DFT results

MgO in Fm-3m, Al on Mg's site next to N on O's site, in its lowest form at each charge; HSE06 hybrid DFT (remark: the supercell may bias an open shell's anisotropy; not checked against measurements); CTL (+1/0) referenced to the valence band edge, cell volume changed hydrostatically by -1.5%: 1.758 eV; CTL (+1/0) referenced to the valence band edge, cell volume changed hydrostatically by +1.5%: 1.769 eV; defect level (+1/0) above Ev with -2% biaxial strain in the (001) plane, in the energetically preferred orientation: 1.702 eV; defect level (+1/0) above Ev with +2% biaxial strain in the (001) plane, in the energetically preferred orientation: 1.744 eV; ε(+1/0) − E_VBM for the lowest-energy orientation under [110] uniaxial stress at -1% strain: 1.757 eV; ε(+1/0) − E_VBM for the lowest-energy orientation under [110] uniaxial stress at +1% strain: 1.752 eV